Simulation summary

formula & case & functional & remark & axial ¹⁸⁹Os hyperfine coupling b (A∥ = a + 2b) [MHz] \\
\hline
hexagonal gallium mononitride & osmium substitutional on gallium (Os$_{Ga}$), charge +2, spin 1/2, about Cs symmetry, nucleus: Os with 4 N at 1.88 to 1.96 Å, part of the defect and with the most spin & DD-PBE0 on HSE06 geometries & transition-metal guests' couplings missed their lab check; the orbital term is left out, and may be large; the isotropic part lacks core polarization & -68.9 \\